First-principles data

- Nb-substituted perovskite KTaO3 (6 Nb on Ta sites per 8 formula units), one quasi-random cell, stress-free, space group Cm, pseudocubic axes a ≤ b ≤ c: PBEsol on r²SCAN+rVV10 geometries (remark: not checked against measurements; one mode may be slightly unstable) average Born effective charge of K along the a axis 1.16 e, mean Born effective charge Z*bb of K 1.16 e, mean cc component of the Born effective charge tensor of K 1.16 e, average Born effective charge of Nb along the a axis 8.21 e, mean Born effective charge Z*bb of Nb 8.21 e, mean cc component of the Born effective charge tensor of Nb 8.01 e